Crystal & Space group & System & Method & Result & experimental value \\
\hline
B8 Ta3 Zn1 & P6/mmm, no. 191 & - & PBEsol & lowest Γ-point phonon frequency excluding acoustic modes (imaginary reported as negative) -79.76 cm^-1 & - \\
BiSAt & P21/m & - & rVV10 & lowest Γ-point phonon frequency excluding acoustic modes (imaginary reported as negative) 36.61 cm^-1 & - \\
As5 P3 & P3m1, no. 156 & under uniaxial strain of +3% in the [11-20] direction & r2SCAN+D3(BJ) & lowest Γ-point phonon frequency excluding acoustic modes (imaginary reported as negative) 82.91 cm^-1 & - \\
Cd3ZnSeTe3 & R3m & -1.5% biaxial strain in the (10-10) plane & r2SCAN & lowest Γ-point phonon frequency excluding acoustic modes (imaginary reported as negative) 22.45 cm^-1 & - \\
Al3 Ga1 O12 Y4 & P-1, no. 2 & - & HSE06 & lowest Γ-point phonon frequency excluding acoustic modes (imaginary reported as negative) 125.0 cm^-1 & - \\
InGaSb2 & Pmc21 & - & r2SCAN & lowest Γ-point phonon frequency excluding acoustic modes (imaginary reported as negative) 33.40 cm^-1; mean κ_lat (T = 300 K) 12.84 W/(m·K); isotopically pure lattice thermal conductivity κ_pure at 300 K, averaged over x, y and z 12.94 W/(m·K) & Ga0.5In0.5Sb (alloy, F-43m): thermal conductivity 0.053 W/(cm K) (polycrystal, 300 K) \\
NbSn2S6 & R-3 & - & rVV10 & lowest Γ-point phonon frequency excluding acoustic modes (imaginary reported as negative) -102.6 cm^-1 & - \\
Ag1 Cu1 Ga2 S1 Te3 & Cm, no. 8 & +3% (001) biaxial strain & r2SCAN & lowest Γ-point phonon frequency excluding acoustic modes (imaginary reported as negative) 45.79 cm^-1 & - \\